Computed values

transition state 2 of the Si(NH2)2F-NHSiH3 + OH⁻ reaction in water (Si-N cleavage, silicon nitride cluster model), 4 further explicit waters, etchant at 1 mol/L, associative path; at this point: H transfer by ωB97M-V/SMD//B3LYP-D4 => Si-N Wiberg bond order (bond to the leaving group) 0.48, IAO charge on the central Si atom 1.79 e, IAO charge on the leaving N -1.04 e
dissociative attachment of a free electron to Hf(GeH3)Cl3 (gas phase, products Hf(GeH3)Cl2⁻ and Cl) by ωB97M-V//ωB97X-D3(BJ) (remark: not checked against measurements; a ground state's spin is unsure; spin-contaminated) => thermochemical reaction threshold ΔE(0 K) 4.00 eV
aqueous conversion of [Ni(C2O4)2(H2O)2]²⁻ (octahedral, triplet, ligand bound by 4 carboxyl O) to [Ni(C2O4)2]²⁻ (square planar, singlet, ligand bound by 4 carboxyl O), balanced by liquid water; ligand, in any protonation state: oxalate by LC-ωPBE-D3(BJ)/SMD//B3LYP-D4 with no outer waters (remark: not checked against measurements) => change in standard Gibbs free energy at 25 °C 39.3 kJ/mol
Si-N bond scission by aqueous HF in Si(NHSiH3)(NH2)2-NHSiH3 (a model cluster for Si3N4), 3 further explicit waters, etchant at 1 mol/L, associative path by r2SCAN-D4/SMD//B3LYP-D4 (remark: this method missed its lab check; the change with temperature is unreliable; probably overstates the barrier, as another protonated group would leave first; ωB97M-V's Si-N barriers are far below those from measured etch rates) => log10 of the per-bond transition state theory rate in s⁻¹ at 80 °C in 1 M etchant 4.4
amorphous InGaZnO4 with 6.9 OH per nm², intact adsorbed MoF6, coverage 0.86 per nm² by r2SCAN on r2SCAN+rVV10 geometries (remark: one small patch, and a learned potential made the glass; the surface is metastable, as it has a lower form; at best metastable, as a reacted form is lower; a bond of the surface opens) => adsorbate-induced vacuum level shift relative to the adsorbate-free surface 1.17 eV
the gas-phase reaction In(C5Me5) → In + C5Me5 by PBE0-D3(BJ) (remark: not checked against measurements; spin-orbit coupling is treated only roughly) => BDE_298 264.9 kJ/mol, reaction entropy ΔSr (298 K, 1 bar) 159 J/(mol K)
tetragonal (P42/nmc) Hf0.5Zr0.5O2 with Al on 6.25% of the cation sites and Ta on 6.25% of the cation sites, stress-free, one quasi-random Hf14Zr14Al2Ta2O64 cell by r2SCAN meta-GGA (remark: the same calculation in r2SCAN+rVV10 missed its lab check; the tetragonal cell is distorted, and is tetragonal only on average) => energy relative to the polar orthorhombic Pca2_1 phase 12.0 meV per formula unit
amorphous SiO2 network, reaction Si-O + H2S → Si-SH + H-O of one molecule with one Si-O bond, at one 1.64 Å bond picked for a low transition state, with the attacked Si bonded to 4 O, and the leaving O to 2 Si at an angle of 128° to the bond by r2SCAN+rVV10 (remark: this method missed its lab check on reaction energies; a learned potential made the glass) => reaction free energy ΔG (T = 25 °C, p = 1 bar for each gas) 0.82 eV, reaction free energy ΔG (T = 400 °C, p = 1 bar for each gas) 1.40 eV, reaction free energy ΔG (T = 900 °C, p = 1 bar for each gas) 2.13 eV
Rh (space group Fm-3m, cubic), nickel impurity atom on the (111) facet, unreconstructed, with the B step (close-packed, with a triangular microfacet), on the vicinal (332) surface with terraces 12.3 Å wide, one Ni per 8.0 Å of step, with Ni attached to the step as an adatom by DFT (PBEsol) (remark: converged only to about 0.04 eV) => ΔΦ relative to the clean surface 0.06 eV
LuRhSn (space group P-62m, hexagonal), r2SCAN structure by HSE06 hybrid DFT => specific Sharvin conductance, (0001) plane 0.413 ×10¹⁵ S/m², specific Sharvin conductance, (10-10) plane 0.351 ×10¹⁵ S/m², specific Sharvin conductance, (11-20) plane 0.351 ×10¹⁵ S/m², specific Sharvin conductance, (10-11) plane 0.430 ×10¹⁵ S/m²
amorphous In-Ga-Zn oxide (In:Ga:Zn = 5:1:6), In atom (neighbours O at 2.12, 2.18, 2.24, 2.26 and 2.30 Å; H at 1.85 Å; nearest metal In at 3.09 Å; 1.85 Å from the defect) at an O vacancy holding one H (charge +1; as H on metal; the missing O was bonded to 3 In; nearest metals In at 2.1 Å, In at 2.3 Å, In at 2.6 Å, In at 2.9 Å and In at 3.3 Å) by HSE06 on r2SCAN geometries (remark: such values missed their lab check, which had only other elements; a learned potential made the glass) => QCC C_Q for In-115 209 MHz, ηQ 0.22
amorphous In-Zn-O with In:Zn = 2:1, In atom (neighbours O at 2.06, 2.15, 2.17, 2.37 and 2.44 Å; H at 1.81 Å; nearest metal Zn at 3.13 Å; 1.81 Å from the defect) at an O vacancy holding two H (charge 0; as two H on metals; the missing O was bonded to 4 In; nearest metals In at 2.1 Å, In at 2.2 Å, In at 2.7 Å, In at 3.0 Å and In at 3.5 Å) by HSE06 ΔSCF on r2SCAN geometries (remark: not checked against measurements; a learned potential made the glass; the structure isn't a minimum in HSE06) => In 3d binding energy relative to the average for indium in the defect-free film -0.45 eV